gaseous RhCp(N2), name: (cyclopentadienyl)(dinitrogen)rhodium; ωB97M-V without VV10//ωB97X-D3(BJ) (remark: a ground state's spin is unsure); dipole moment: 0.27 D
tetragonal (P42/nmc) HfO2 with Nd on 6.25% of the cation sites and compensating vacancies on 1.56% of the O sites, stress-free, one quasi-random Hf30Nd2O63 cell; HSE06 on r2SCAN+rVV10 geometries (remark: not checked against measurements; the tetragonal cell is distorted, and is tetragonal only on average; 4f levels left out); highest filled level relative to the polar Pca21 phase's (aligned at the anions): -0.02 eV; lowest empty level relative to the polar Pca21 phase's (aligned at the anions): 0.93 eV
bixbyite indium sesquioxide, nitrogen substituting for oxygen neighboring germanium substituting for indium, defect charge 0, C1 point symmetry; HSE06 at r2SCAN's lattice; bond length N-Ge (at the defect): 1.920 Å
α-quartz SiO2 (P3221), Ge on Si's site next to interstitial O, charge +1, spin 1/2, about C1 symmetry, nucleus: Si with 4 O at 1.60 to 1.63 Å, 4.71 Å from the atom with the most spin; PBEsol on HSE06 geometries (remark: the isotropic part lacks core polarization); isotropic ²⁹Si hyperfine coupling a: -0.76 MHz; axial ²⁹Si hyperfine coupling b (A∥ = a + 2b): -0.33 MHz
Hf0.5Zr0.5O2, tetragonal, S.G. P42/nmc, 6.25% of cation sites occupied by Ti, σ = 0, single SQS configuration, Hf15Zr15Ti2O64; DFT-LDA (remark: not checked against measurements); calculated band gap (counting any defect levels): 3.36 eV
β-Si3N4(0001) with 6.0 NH2 and 6.0 NH per nm², reaction N-W(NtBu)2(NMe2)* + NH3 → N-W(NtBu)2(NH2)* + HNMe2 (co-reactant's ligand exchange; following N-H* + W(NtBu)2(NMe2)2 → N-W(NtBu)2(NMe2)* + HNMe2; the grafted W is bonded to one NH of the surface), 1.50 nm² cell; r2SCAN+rVV10 (remark: this method missed its lab check on barriers); activation barrier (from the adsorbed state): 1.07 eV; transition-state energy (relative to the separated reactants): 0.71 eV; reverse barrier (from the adsorbed products): 0.85 eV; overall barrier (largest rise from any state to a later one, desorption included): 1.07 eV
the gas-phase dissociation CH2FCN → CH2FC + N, parent molecule: fluoroacetonitrile; CCSD(T)//ωB97X-D3(BJ) (remark: not checked against measurements); bond dissociation energy at 0 K: 8.87 eV
NiSi (Pnma), F trapped at a vacancy of Ni, F next to 2 Si; r2SCAN+rVV10 on rescaled r2SCAN geometries (remark: not checked against measurements); binding energy of interstitial F to the vacancy (positive if they attract, without zero-point energy): 1.90 eV; binding energy of interstitial F to the vacancy (positive if they attract, with zero-point energy from r2SCAN): 1.92 eV